Calculated properties

HSE06 on r2SCAN geometries run on amorphous InGaO_x (In/Ga = 1/5), Ga atom (bonded to 5 O; to 6 O without the defect; 1.96 Å from the defect) at an O vacancy (charge 0; the missing O was bonded to 3 Ga; nearest metals Ga at 1.5 Å, Ga at 2.0 Å, Ga at 2.1 Å, In at 3.5 Å and Ga at 3.7 Å) (remark: such values missed their lab check; a learned potential made the glass) finished: ⁷¹Ga quadrupole coupling C_Q (eQV_zz/h) = 11.8 MHz
r2SCAN meta-GGA run on amorphous InGaZnO4 of low density (5.24 g/cm³), Ga atom (bonded to 4 O; 3.31 Å from the defect) at interstitial H (charge +1; as a hydroxyl; nearest metals Zn at 2.5 Å, Zn at 2.6 Å, Ga at 3.3 Å, Zn at 3.4 Å and In at 3.4 Å) (remark: such values missed their lab check; a learned potential made the glass; includes a lasting rearrangement of the glass) finished: ⁷¹Ga quadrupole coupling C_Q (eQV_zz/h) = 11.3 MHz, η_Q = 0.77
r2SCAN meta-GGA run on amorphous phase of In-Ga-Zn-O with 3:2:1 cation stoichiometry, Ga atom (bonded to 4 O; to 5 O without the defect; 3.90 Å from the defect) at an O vacancy holding one H (charge -1; as H on metal; the missing O was bonded to 2 In and 2 Ga; nearest metals Ga at 1.7 Å, Ga at 1.9 Å, In at 2.9 Å, In at 3.4 Å and In at 3.4 Å) (remark: such values missed their lab check; a learned potential made the glass; it may ionize in a larger cell; metals trap two of the electrons, and in HSE06 such forms are almost never as stable as charge +1; includes a lasting rearrangement of the glass) finished: ⁷¹Ga quadrupole coupling C_Q (eQV_zz/h) = 22.4 MHz, η_Q = 0.30
LAK on r2SCAN geometries run on amorphous InGaO_x (In/Ga = 1/2), Ga atom (bonded to 5 O; 3.67 Å from the defect) at an O vacancy holding one H (charge -1; as H on metal; the missing O was bonded to 1 In and 2 Ga; nearest metals Ga at 1.7 Å, Ga at 1.9 Å, In at 2.2 Å, In at 3.2 Å and Ga at 3.5 Å) (remark: such values missed their lab check; a learned potential made the glass; the structure isn't a minimum in HSE06; metals trap two of the electrons, and in HSE06 such forms are almost never as stable as charge +1) finished: ⁷¹Ga quadrupole coupling C_Q (eQV_zz/h) = -24.5 MHz
r2SCAN meta-GGA run on amorphous phase of In-Ga-Zn-O with 1:2:1 cation stoichiometry, Ga atom (bonded to 4 O; 3.00 Å from the defect) at an O vacancy holding two H (charge 0; as two H on metals; the missing O was bonded to 2 Ga and 1 Zn; nearest metals Ga at 1.7 Å, Zn at 2.6 Å, Ga at 2.6 Å, Ga at 3.1 Å and Ga at 3.1 Å) (remark: such values missed their lab check; a learned potential made the glass; includes a lasting rearrangement of the glass) finished: ⁷¹Ga quadrupole coupling C_Q (eQV_zz/h) = 7.5 MHz, η_Q = 0.84
r2SCAN meta-GGA run on amorphous In-Ga-Zn oxide (In:Ga:Zn = 1:1:2), Ga atom (bonded to 4 O; 3.61 Å from the defect) at an O vacancy (charge +2; the missing O was bonded to 1 In, 1 Ga and 1 Zn; nearest metals In at 2.2 Å, Ga at 2.3 Å, Zn at 2.4 Å, Zn at 3.2 Å and Zn at 3.3 Å) (remark: such values missed their lab check; a learned potential made the glass) finished: ⁷¹Ga quadrupole coupling C_Q (eQV_zz/h) = -21.9 MHz, η_Q = 0.41
HSE06 on r2SCAN geometries run on amorphous GaZnO_x (Ga/Zn = 1/1), Ga atom (bonded to 4 O; 3.42 Å from the defect) at an O vacancy holding one H (charge -1; as H on metal; the missing O was bonded to 1 Ga and 2 Zn; nearest metals Zn at 1.5 Å, Zn at 2.1 Å, Ga at 2.7 Å, Ga at 2.9 Å and Ga at 3.4 Å) (remark: such values missed their lab check; a learned potential made the glass; metals trap two of the electrons) finished: ⁷¹Ga quadrupole coupling C_Q (eQV_zz/h) = 9.4 MHz
HSE06 on r2SCAN geometries run on non-crystalline Ga2O3, Ga atom (bonded to 4 O; 3.90 Å from the defect) at an O vacancy with one H 3.0 Å away (charge -1; as H on metal; the missing O was bonded to 3 Ga; the metals nearest to the vacant site are Ga at 1.0 Å, Ga at 1.8 Å, Ga at 2.5 Å, Ga at 3.0 Å and Ga at 3.2 Å) (remark: such values missed their lab check; a learned potential made the glass; metals trap two of the electrons; includes a lasting rearrangement of the glass; the sign means little, as η is near 1) finished: ⁷¹Ga quadrupole coupling C_Q (eQV_zz/h) = -12.4 MHz
HSE06 on r2SCAN geometries run on amorphous phase of In-Ga-Zn-O with 2:3:1 cation stoichiometry, Ga atom (bonded to 4 O; to 5 O without the defect; 3.54 Å from the defect) at interstitial H (charge -1; as H on metal; nearest metals Ga at 1.5 Å, Ga at 2.4 Å, Ga at 2.8 Å, Ga at 3.1 Å and Ga at 3.3 Å) (remark: such values missed their lab check; a learned potential made the glass; usually not the lowest form at this charge; includes a lasting rearrangement of the glass) finished: ⁷¹Ga quadrupole coupling C_Q (eQV_zz/h) = 12.3 MHz
HSE06 on r2SCAN geometries run on amorphous GaZnO_x (Ga/Zn = 2/1), Ga atom (bonded to 4 O and 1 H; to 5 O without the defect; 1.75 Å from the defect) at an O vacancy holding two H (charge +2; as one H on metal and a hydroxyl; the missing O was bonded to 2 Ga and 1 Zn; nearest metals Ga at 1.8 Å, Ga at 1.9 Å, Zn at 3.2 Å, Ga at 3.4 Å and Ga at 3.5 Å) (remark: such values missed their lab check; a learned potential made the glass) finished: ⁷¹Ga quadrupole coupling C_Q (eQV_zz/h) = 18.0 MHz
HSE06 on r2SCAN geometries run on amorphous Ga-Zn oxide (Ga:Zn = 1:5), Ga atom (bonded to 4 O; to 5 O without the defect; 2.42 Å from the defect) at an O vacancy (charge 0; the missing O was bonded to 1 Ga and 2 Zn; nearest metals Zn at 1.6 Å, Zn at 1.6 Å, Ga at 2.4 Å, Zn at 2.7 Å and Zn at 2.8 Å) (remark: such values missed their lab check; a learned potential made the glass) finished: ⁷¹Ga quadrupole coupling C_Q (eQV_zz/h) = 22.2 MHz
LAK on r2SCAN geometries run on amorphous phase of In-Ga-Zn-O with 1:4:1 cation stoichiometry, Ga atom (bonded to 6 O at 1.96 to 2.07 Å), defect-free, quenched sample 5 (remark: such values missed their lab check; a learned potential made the glass; the sign means little, as η is near 1) finished: ⁷¹Ga quadrupole coupling C_Q (eQV_zz/h) = -8.4 MHz
LAK on r2SCAN geometries run on amorphous GaZnO_x (Ga/Zn = 5/1), Ga atom (bonded to 4 O at 1.84 to 1.90 Å) (the higher in coupling of 2 such), defect-free, quenched sample 7 (remark: such values missed their lab check; a learned potential made the glass; the sign means little, as η is near 1) finished: ⁷¹Ga quadrupole coupling C_Q (eQV_zz/h) = 17.5 MHz
HSE06 on r2SCAN geometries run on amorphous phase of In-Ga-Zn-O with 1:1:4 cation stoichiometry, Ga atom (bonded to 4 O; 3.90 Å from the defect) at an O vacancy holding two H (charge +2; as one H on metal and a hydroxyl; the missing O was bonded to 1 In, 1 Ga and 2 Zn; nearest metals Ga at 1.9 Å, Zn at 2.0 Å, In at 2.6 Å, Ga at 3.3 Å and Zn at 3.5 Å) (remark: such values missed their lab check; a learned potential made the glass; the structure isn't a minimum in HSE06) finished: ⁷¹Ga quadrupole coupling C_Q (eQV_zz/h) = -15.4 MHz
LAK on r2SCAN geometries run on amorphous phase of In-Ga-Zn-O with 1:3:2 cation stoichiometry, Ga atom (bonded to 5 O at 1.88 to 2.01 Å), defect-free, quenched sample 8 (remark: such values missed their lab check; a learned potential made the glass) finished: ⁷¹Ga quadrupole coupling C_Q (eQV_zz/h) = 24.3 MHz
HSE06 on r2SCAN geometries run on amorphous phase of In-Ga-Zn-O with 3:1:2 cation stoichiometry, Ga atom (bonded to 4 O; 2.79 Å from the defect) at interstitial H (charge +1; as a hydroxyl; nearest metals Zn at 2.4 Å, In at 2.5 Å, Zn at 2.7 Å, In at 2.8 Å and Ga at 2.8 Å) (remark: such values missed their lab check; a learned potential made the glass) finished: ⁷¹Ga quadrupole coupling C_Q (eQV_zz/h) = 13.0 MHz
LAK on r2SCAN geometries run on amorphous In-Ga oxide (In:Ga = 2:1), Ga atom (bonded to 5 O at 1.86 to 2.09 Å), defect-free, quenched sample 6 (remark: such values missed their lab check; a learned potential made the glass; the sign means little, as η is near 1) finished: ⁷¹Ga quadrupole coupling C_Q (eQV_zz/h) = -10.5 MHz
LAK on r2SCAN geometries run on amorphous InGaO_x (In/Ga = 1/1), Ga atom (bonded to 4 O; 2.95 Å from the defect) at an O vacancy holding two H (charge 0; as two H on metals; the missing O was bonded to 2 In and 1 Ga; nearest metals Ga at 1.7 Å, In at 2.2 Å, In at 2.2 Å, In at 3.6 Å and Ga at 3.7 Å) (remark: such values missed their lab check; a learned potential made the glass) finished: ⁷¹Ga quadrupole coupling C_Q (eQV_zz/h) = 19.9 MHz
HSE06 on r2SCAN geometries run on amorphous GaZnO_x (Ga/Zn = 1/2), Ga atom (bonded to 4 O; 3.98 Å from the defect) at an O vacancy (charge +2; the missing O was bonded to 4 Zn; nearest metals Zn at 1.9 Å, Zn at 2.1 Å, Zn at 2.4 Å, Zn at 3.0 Å and Zn at 3.3 Å) (remark: such values missed their lab check; a learned potential made the glass) finished: ⁷¹Ga quadrupole coupling C_Q (eQV_zz/h) = -11.9 MHz